[r2SCAN meta-GGA] Ti2Pd6Cu in Fmmm: volume = 15 Å³/atom
[r2SCAN+rVV10 shifted to the HSE06 gap] C16H26N2S2 in P-1: onset of direct absorption at 1 per μm = 4.19 eV, calculated onset above band gap = 0.13 eV, onset of direct absorption at 10 per μm = 4.20 eV, direct absorption at 589 nm = 0.00 per μm, efficiency of an ideal solar cell 0.5 μm thick by direct absorption = 0.0 %
[r2SCAN meta-GGA] ScNi4Pt in F-43m: wavelength (dip in reflectance) = 390 nm, reflectance (dip in reflectance) = 45 %
[r2SCAN meta-GGA] Al1 Ca2 O1 Sc1 in No. 123: nearest neighbours (Sc–O) = 2.26 Å, nearest neighbours (Ca–O) = 2.36 Å, nearest neighbours (Ca–Al) = 3.27 Å